## Ti4Mo3 (C2/m), +3% biaxial strain in the (100) plane
DFT (PBEsol) results
remark: doubtful: the average over energy may be far from the value at the Fermi level itself, and can even change the other way
density of states N(E) averaged over approximately EF ± 0.2 eV: 1.361 states/eV per atom

## Sc2Se2S (R3m)
HSE06 hybrid DFT results
remark: doubtful: it includes the strain energy of another functional's geometry
formation enthalpy: -1.95 eV/atom

## ordered Mg0.5Hg0.25Cd0.25Se (P3)
MS0 results
remark: doubtful: it includes the strain energy of another functional's geometry
formation enthalpy: -0.90 eV/atom

## intermetallic Ti2NbMo5 (P4/mmm)
DFT (PBEsol) results
density of states N(E) averaged over approximately EF ± 0.4 eV: 0.944 states/eV per atom
ΔE relative to the I4/mmm configuration: -2.526 meV/atom

## Al4BN4As (R3m), under an applied pressure of 1 GPa
DFT (PBEsol) results
power reflection coefficient at 589 nm: 23.21 %
refractive index n (λ = 589 nm): 2.046
extinction coefficient at 589 nm: 1.174
refractive index n (λ = 193 nm): 1.847
extinction coefficient at 193 nm: 1.158

## Ca4N2HBr (R-3m)
SevenNet-l3i5 (machine-learned potential) results
G_VRH: 34.25 GPa
Young's modulus E in the Hill approximation: 85.01 GPa
single-crystal elastic constant C11: 115.2 GPa
single-crystal elastic constant C12: 36.30 GPa
single-crystal elastic constant C13: 27.46 GPa
single-crystal elastic constant C33: 86.24 GPa

## RaSr2Hg6As6 (P-31m)
HSE06 hybrid DFT results
remark: doubtful
density of states N(E) averaged over approximately EF ± 0.4 eV: 0.073 states/eV per atom

## KAlTe2 (P42/m), +1.5% biaxial strain in the (001) plane
MACE-MPA-0+D3(BJ) (machine-learned potential) results
E(ε) − E(0): 1.077 meV/atom
mean in-plane stress (negative in compression): 0.251 GPa